Simulation summary

| Crystal | Case | Theory | Remark | Result |
|---|---|---|---|---|
| thermal ALD of CuAl2 on Al/Cu-terminated θ-CuAl2(101) from Cu(P(CH3)3)Cp, then AlH3(N(CH3)3) | doses: 10 Pa for 2 s then 100 Pa for 10 s, with 5 s purges | a mean-field microkinetic model on r2SCAN+rVV10//rev-vdW-DF2 (worse than guessing on published processes) | this model missed its lab check; the precursor already loosens a ligand as it lands; the model has no sink for the precursor's carbon, so any that stays limits growth; saturation is unsure, as dense layers rebuild the surface; the cycles deposit an excess of the co-reactant's metal, off the film's composition, with solid C favoured; the amount may depend on the film's assumed reach; the co-reactant alone keeps depositing its own metal | net number of Al atoms deposited per unit area per cycle at 100 °C 5400 atoms/nm²; net number of Cu atoms deposited per unit area per cycle at 100 °C 28 atoms/nm² |
| bond-breaking attack by aqueous HF, with H3PO4 present, on the Si–O bond of the low-k SiOCH model cluster Si(OSiH3)(CH3)2–OSiH3 | associative route in 1 M pre-associated etchant with 3 extra explicit solvent waters | ωB97M-V/SMD//B3LYP-D4 | this method missed its lab check | ΔE_elec of the reactant complex vs. separated reactants -37.1 kJ mol⁻¹; electronic energy of the first transition state (Si–F bond formation with hydrogen transfer) with respect to the isolated reactants 13.1 kJ mol⁻¹; electronic energy of the adduct intermediate relative to the separated reactants 6.6 kJ mol⁻¹; relative electronic energy of transition state 2 (Si-O scission and H transfer, separated reactants as zero) 8.6 kJ mol⁻¹; product complex (PC) electronic energy relative to infinitely separated reactants -51.9 kJ mol⁻¹ |
| reaction AlH2(N(CH3)3)* → AlH(N(CH3)3)* + H* on Al/Cu-terminated η2-CuAl(001) (axes b < c < a) | - | rev-vdW-DF2 | - | Al-H bond length in the transition state (breaking bond) 2.54 angstrom; magnitude of the TS imaginary frequency with the slab atoms held fixed 353 cm⁻¹; zero-point energy correction to the forward activation energy -0.07 eV |
| KNbO3 perovskite | film with -2% biaxial strain in the (111) plane, R3m symmetry, pseudocubic frame with a ≤ b ≤ c, single-domain state at constant strain and 0 K | PBEsol | the same calculation in r2SCAN+rVV10 missed its lab check; the cell is polar, so this may be a frozen ferroelectric's response | static relative permittivity εr (lowest principal value) 42.8; intermediate principal component of the diagonalized static dielectric tensor 62.8; largest principal static dielectric constant 62.8 |
| wurtzite gallium nitride | Cd-S pair (Cd_Ga–S_N), most favourable atomic arrangement for each defect charge | DD-r2SCAN | not checked against measurements | algebraically smallest eigenvalue of Pij, the elastic dipole tensor, in the 0 charge state (positive if the crystal expands) 22.9 eV; intermediate principal elastic dipole component, charge 0 (sign convention: positive = expansive) 27.0 eV; elastic dipole tensor, max. principal value (q = 0, > 0 for expansion) 27.3 eV |
| beta-gallium oxide | Al-Be pair (Al_Ga–Be_Ga), charge 0, spin 1/2, on the Ga site with 4 O at a mean 1.84 Å and the Ga site with 6 O at a mean 2.00 Å, about C1 symmetry, nucleus: Ga with 6 O at 1.92 to 2.08 Å, 2.08 Å from the atom with the most spin, the higher in isotropic coupling's size of 2 such | DD-PBE0 on HSE06 geometries | - | CQ(⁶⁹Ga) 19.5 MHz; N↑ − N↓ in the atom's Voronoi cell -0.007 electrons |
| In-Ga-O in the amorphous phase (In:Ga at. ratio 1:1) | O atom (bonded to 2 In and 1 Ga; 2.83 Å from the defect) at an O vacancy holding two H (charge +2; as one H on metal and a hydroxyl; the missing O was bonded to 3 In and 1 Ga; nearest metals In at 2.0 Å, In at 2.2 Å, Ga at 2.4 Å, In at 2.8 Å and In at 3.8 Å) | r2SCAN | not checked against measurements; a learned potential made the glass; without the cell's charged background, about 0.2 eV higher per unit of positive charge; with the core hole its sign may differ | O 1s binding energy shift in the initial-state approximation, relative to the O mean in the pristine film 0.35 eV; initial-state contribution to the O 1s binding energy shift, referenced to the same atom with no defect present 0.21 eV |
| Cu on a Si site at the Si-terminated NiSi2(111)/N-terminated TiN(111) coincidence interface | solute on the most compressed Si site, one per 0.88 nm², 7:12 cell match, 10.9° rotation, TiN strain -2.8% and -2.8% | r2SCAN | not checked against measurements; an idealized interface, with no sites tried inside the TiN | segregation energy relative to a substitutional site in bulk NiSi2 (negative = favorable segregation) 1.90 eV |